crystal; space group; system; theory; remark; result
Ba3ZrNbSnO9; Amm2; -; SevenNet-l3i5 (machine-learned potential); -; ΔEf -2.72 eV/atom
CuBiO2; P4mm; -; MACE-MPA-0 (machine-learned potential); -; ΔEf -0.88 eV/atom
ordered Ba0.5Sr0.5O; Imma; C2/m order; LDA; -; "crystal density 5.753 g/cm3; average nearest-neighbor distance 2.614 Å; length of lattice vector a 7.478 Å; lattice constant b 10.59 Å; lattice constant c 7.494 Å"
In5BN4P2; P3m1; +2% biaxial strain in the (0001) plane, other dimensions held; PBEsol; -; "average nearest-neighbor distance 2.095 Å; shortest N–neighbor distance in the first coordination shell 1.542 Å; distance from N to its farthest first-shell neighbor 2.215 Å"
MoVS4; P-6m2; -; rev-vdW-DF2; -; "length of lattice vector a 3.164 Å; lattice constant c 12.07 Å; crystal density 4.366 g/cm3; average nearest-neighbor distance 2.379 Å"
RuNiAl2; Pmmm; P4/mmm order with 33% unlike pairs; PBEsol; -; "crystal density 7.053 g/cm3; average nearest-neighbor distance 2.537 Å"
Cd2SSe; C2/m; +1.5% biaxial strain in the (100) plane, other dimensions held; WC; doubtful: the gap is so narrow that the bands may be crossed or inverted; computed bandgap 0.10 eV
Li7Cu2N3; R-3m; -; MACE-MPA-0+D3(BJ) (machine-learned potential); -; "arithmetic mean of the Voigt and Reuss shear moduli 44.14 GPa; Hill-averaged Young's modulus 112.1 GPa; elastic constant C11 139.3 GPa; elastic constant C12 37.34 GPa; elastic constant C13 20.08 GPa; elastic constant C33 338.4 GPa"
indium bismuthide; Pmmn; -1% biaxial strain in the (001) plane; RPBE+D3; doubtful; average Fermi velocity 10.19 10⁵ m/s
NaY2FeO6; R-3; +3% uniaxial strain along [0001]; WC+U; -; maximum local spin moment 2.951 Bohr magnetons
Nb2TiVSi4; Pmm2; -; MACE-MPA-0 (machine-learned potential); doubtful: it relaxed to a cell whose proportions differ from the given one's by over 8%; V/N 14.9 A^3/atom
Mn2Ni4InGa; R-3m; -; MACE-MPA-0 (machine-learned potential); -; V/N 13.2 A^3/atom